DFT results

| compound | system | functional | remark | result |
|---|---|---|---|---|
| Tc3Pt on amorphous HfSiO4 | - | r²SCAN | a learned potential made the glass; this method failed a lab check: effective work function on HfO₂ | metal gate effective work function 4.596 eV |
| triclinic HfZrO₄(001) [baddeleyite (001)] deposited on rhombohedral BaSiF₆(10-10) | - | r2SCAN+rVV10 | - | ideal work of separation 0.67 J m-2; shortest distance across the interface 2.28 Å; interface dipole (ID) 0.97 eV |
| Pd(111) on Mg-ended KMgF3(001) (cubic perovskite structure) | - | r2SCAN+rVV10 | - | interface spacing 2.62 Å |
| amorphous Ho0.8Mg0.2O1.4 on InGaP2 | - | r²SCAN | a learned potential made the glass; this method failed its lab check | gate dielectric density 7.789 g/cm³; gate dielectric optical permittivity ε_opt 3.687 |
| Cu(111) on CaO(110) (rock salt structure) | - | r2SCAN+rVV10 | - | interface spacing 2.30 Å |
| Pt(111)–Ti-terminated Ti₂SC(0001) interface | - | r2SCAN+rVV10 | - | interface spacing 2.19 Å |
| P63/mmc Nb4AlC3(0001) on F-43m BN(110) | - | r2SCAN+rVV10 | - | shortest distance across the interface 2.14 Å; interface dipole (ID) -0.56 eV |
| YSi–InAs(001) interface | - | r2SCAN with HSE06 band edges | this method failed a lab check: a barrier's change between two contacts on one III–V crystal; this method failed a lab check: a barrier's change between two nitrides or other such compounds on Si or Ge | Ec − EF at the interface -0.60 eV; EF − Ev at the interface 0.85 eV |
| Be₀.₅Hf₀.₅O₀.₉₁N₀.₃₉ on top of GaN | - | r²SCAN | a learned potential made the glass | gate dielectric density 7.289 g/cm³; gate dielectric optical permittivity ε_opt 4.401 |
| film of hexagonal Sc₂O₂S(0001) on orthorhombic LaYO₃(110) | - | r2SCAN+rVV10 with HSE06 band edges | - | VBO (Sc₂O₂S − LaYO₃) 1.43 eV; CBO (Sc₂O₂S − LaYO₃) -1.68 eV |
| Ga₀.₃₇₅In₀.₆₂₅As/Ga₀.₆₂₅In₀.₃₇₅As interface (substrate: InP(001)) | - | HSE06 + SOC | - | CBO (Ga0.625In0.375As − Ga0.375In0.625As) 0.079 eV; VBO (Ga0.375In0.625As − Ga0.625In0.375As) -0.013 eV; theoretical band gap Eg of Ga0.375In0.625As 0.536 eV; theoretical band gap Eg of Ga0.625In0.375As 0.602 eV |
| β-Al₀.₂₅In₀.₅Ga₁.₂₅O₃/β-Ga₁.₅In₀.₅O₃ interface (substrate: β-Al₀.₂₅In₀.₅Ga₁.₂₅O₃(001)) | - | a dielectric-dependent hybrid + SOC | this method failed a lab check: barrier for holes | VBO (β-Al0.25In0.5Ga1.25O3 − β-Ga1.5In0.5O3) 0.073 eV |
| film of tetragonal CdZnTe₂(112) [zincblende (110)] on cubic AlSb(110) | - | r2SCAN+rVV10 with dielectric-dependent hybrid r2SCAN band edges | not checked against measurements | VBO (CdZnTe₂ − AlSb) -0.48 eV; CBO (CdZnTe₂ − AlSb) -0.35 eV |
| interfacial W_Ti in Ti₅Si₃(0001)/Si(111) | 1.95×10¹⁴ cm⁻² | HSE | the contact is strongly strained; an idealized interface; the same calculation in r2SCAN failed its lab check | substitutional impurity energy on the titanium site in the second atomic plane of Ti₅Si₃, referenced to the principal interface site 0.00 eV; energy difference ΔE (Ti site in the bulk-like region of Ti₅Si₃ minus main interfacial site) -0.13 eV |
| tetragonal TaNi₂(110) deposited on cubic Ge(111) | - | r2SCAN+rVV10 | this method failed a lab check: work of separation | ideal work of separation 2.89 J m-2 |
| TaSi₂–Si(001) interface, with segregated C | - | r2SCAN with HSE06 band edges | this method failed its lab check | Ec − EF at the interface 0.65 eV; EF − Ev at the interface 0.47 eV |
| largely disordered Zr₃Rh/Al₂O₃ stack, interfacial oxygen 7 nm⁻² | - | r²SCAN | a learned potential made the glass | workfunction of the detached gate metal 3.840 eV |
| amorphous Y0.9La0.1O1.5 on Si3Ge | - | r²SCAN | a learned potential made the glass; this method failed its lab check | gate dielectric density 5.035 g/cm³; gate dielectric optical permittivity ε_opt 3.780 |
| Fe(110) on Si3N4(0001) (α-silicon nitride structure) | - | r2SCAN+rVV10 with HSE06 band edges | - | Ec − EF at the interface 3.61 eV |
| monoclinic Nb₂O₅(100) deposited on monoclinic TiS₃(001) | - | r2SCAN+rVV10 | - | ideal work of separation 0.38 J m-2; shortest distance across the interface 3.01 Å; interface dipole (ID) 0.59 eV |
| film of tetragonal SnO(001) on monoclinic TiS₃(001) | - | r2SCAN+rVV10 with HSE06 band edges | - | VBO (SnO − TiS₃) 0.51 eV; CBO (SnO − TiS₃) -0.33 eV |
| Pd(111)–Zr-terminated CaZrO₃(010) interface | - | r2SCAN+rVV10 | - | interface spacing 2.07 Å |
| MoNi₃–GaP(110) interface | - | r²SCAN | - | specific interfacial energy 0.69 J m-2 |
| 1L-MoSe₂/NiTe₂ | - | r2SCAN+rVV10 | - | unrelaxed separation energy per unit area 0.300 J m-2; interface distance d 3.52 Å; WF of the contact 4.666 eV; sheet-induced vacuum level shift -0.036 eV |